Calculated properties

At the HSE06 ΔSCF on r2SCAN geometries level, the (H_{i} + N_{O}) complex in cubic In2O3 (charge 0, atom: O with 4 In at 2.11 to 2.28 Å, 2.8 Å from the defect) (remark: such values missed their lab check) shows an EB(O 1s) − EB(O 1s, perfect crystal) of -0.21 eV.
At the LAK ΔSCF on r2SCAN geometries level, an O atom (neighbours Ga at 1.87 Å (which has 4 O), Zn at 1.90 Å (3 O), Zn at 1.99 Å (4 O), In at 2.36 Å (5 O); 2.94 Å from the defect) at an O vacancy (charge +2; the missing O was bonded to 1 Ga and 2 Zn; nearest metals Zn at 2.6 Å, Zn at 2.8 Å, Zn at 2.9 Å, Ga at 2.9 Å and Ga at 3.5 Å) in InGaZnO4 in the amorphous phase (remark: not checked against measurements; a learned potential made the glass; without the cell's charged background, about 0.2 eV higher per unit of positive charge) shows an O 1s BE shift vs. mean O BE of the defect-free film of 0.85 eV.
At the HSE06 ΔSCF on r2SCAN+rVV10 geometries level, an O atom (in CH2O2; bonded to H and C) of reacted HCOOH (turned into C2H5O2 (with CH3 from the slab, on Si)) on SiO2 (amorphous, Si-CH3 coverage 4.1 nm⁻²) (adsorbate coverage of 0.69 per nm²) (remark: not checked against measurements; one small patch, and a learned potential made the glass; other products may be lower) shows an O 1s core-level shift with respect to the O atom bound to H and C in gaseous HCOOH of -2.58 eV.
At the HSE06 ΔSCF on r2SCAN+rVV10 geometries level, an O atom (in ClMoO2; bonded to Mo) of the adsorbed product of the step MoO2Cl2 → MoO2Cl* + Cl* on bare Si(100), with buckled dimers (p(2×2)) (coverage 0.85 per nm²) (remark: not checked against measurements; the product may have lower forms; less sure, as electrons probably drifted into a level that the hole pulls down) shows an EB(O 1s) − EB(O 1s, O bonded to Mo in MoO2Cl2 gas) of -2.66 eV.
According to HSE06 ΔSCF on r2SCAN geometries, Ti_{Ga} in β-Ga2O3 (C2/m) (charge +1, on the Ga site with 6 O at 1.94 to 2.08 Å, atom: O with 2 Ga at 1.87 to 2.03 Å and 1 Ti at 1.88 Å, 1.9 Å from the defect) (remark: such values missed their lab check) has an O 1s core-level shift relative to the same site in the perfect crystal of 0.74 eV and an O 1s XPS chemical shift vs. the mean of all oxygen sites in the defect-free crystal of 0.51 eV.
At the HSE06 ΔSCF on r2SCAN geometries level, an O atom (neighbours Ga at 1.91 Å (which has 5 O), Zn at 2.08 Å (4 O), In at 2.16 Å (6 O), In at 2.17 Å (6 O)) in non-crystalline In–Ga–Zn oxide with [In]:[Ga]:[Zn] = 2:2:1 (quenched structure 7, no defects) (remark: not checked against measurements; a learned potential made the glass) shows an O 1s BE shift vs. mean O BE of the defect-free film of -0.09 eV.
According to HSE06 ΔSCF, an O atom (bonded to 1 H at 0.97 Å and 2 Al at 1.83 to 1.91 Å; bonded to the added H; 2.6 Å into the amorphous Al2O3 from the interface) at an O vacancy with added 2 H (charge +2; 1.2 Å into the amorphous Al2O3 from the interface) in a stack of a-Al2O3/a-InGaZn4O7 stack (remark: atoms' shifts narrowly missed their lab check; one small model of the interface; includes a wider rearrangement of the stack; includes this model's interface dipole) has an oxygen 1s binding energy minus its average over the interior of the amorphous InGaZn4O7 lacking the defect of 2.50 eV.
At the HSE06 ΔSCF on r2SCAN geometries level, an O atom (of a hydroxyl; neighbours Ga at 1.90 Å (which has 3 O), In at 2.09 Å (6 O); H at 0.972 Å; 0.97 Å from the defect) at interstitial H (charge -1; as a hydroxyl; nearest metals Ga at 2.5 Å, In at 2.6 Å, In at 2.9 Å, Ga at 3.0 Å and In at 3.1 Å) in amorphous In-Ga oxide (In:Ga = 3:1) (remark: a learned potential made the glass; metals trap two of the electrons, and in HSE06 such forms are almost never as stable as charge +1; without the cell's charged background, about 0.2 eV higher per unit of positive charge) shows an O 1s BE shift vs. mean O BE of the defect-free film of 1.54 eV.